[r²SCAN+rVV10] (0001)-oriented α-quartz (SiO2) with surface fluorine at an areal density of 9.7 atoms/nm², etch step (*O)2SiF2 + HF(g) + NH3(g) → (*O)SiF3 + *OH + NH3(g) (HF breaking the Si-O back bond, with NH3 as the proton's relay), 1.44 nm² slab model (remark: the saddle covers only a later part of the step): Si-F distance at the transition state (a bond that the reaction forms) = 1.59 Å, N-H distance at the transition state (a bond that the reaction forms) = 1.01 Å, O-H distance at the transition state (a bond that the reaction forms) = 1.16 Å, fluorine–hydrogen separation in the transition state for the bond that breaks = 3.57 Å, nitrogen–hydrogen separation in the transition state for the bond that breaks = 1.35 Å, silicon–oxygen separation in the transition state for the bond that breaks = 2.23 Å